First-principles data

With HSE06, we obtain for ordered Sn0.5Ge0.2Si0.3 in Imm2 (-2.4% biaxial strain in the (100) plane) an average DOS within approximately ±0.2 eV of the Fermi level of 0.051 states/eV per atom, a strain energy of 13.16 meV atom⁻¹ and an average in-plane normal stress (+ tensile, − compressive) of -3.112 GPa. With PBEsol+SOC, we obtain for Fe5Al2 in R-3m an average DOS within approximately ±0.2 eV of the Fermi level of 0.686 states/eV per atom, a largest single-site spin moment (m_max) of 2.312 Bohr magnetons and a magnitude of the largest atomic orbital magnetic moment of 0.059 Bohr magnetons. Calculations on CoPdNi2 in R3m (+2.4% biaxial strain in the (0001) plane, other dimensions held) with HSE06 yield an average DOS within approximately ±0.2 eV of the Fermi level of 0.319 states/eV per atom, a spin polarization P close to the Fermi level of -23.89 %, a largest single-site spin moment (m_max) of 2.248 Bohr magnetons, a strain energy of 35.40 meV atom⁻¹ and an average in-plane normal stress (+ tensile, − compressive) of 9.950 GPa. Calculations on YHfCu2 in P4/mmm with r2SCAN yield an average DOS within approximately ±0.2 eV of the Fermi level of 0.920 states/eV per atom, an average band velocity magnitude at E_F of 2.990 10⁵ m/s, an isotropically averaged Drude plasma energy of 4.129 eV, an in-plane Drude plasma frequency of 4.611 eV, a free-carrier plasma energy in the c direction of 2.936 eV and a ρ × λ (directional average) of 12.79 10⁻¹⁶ Ω m².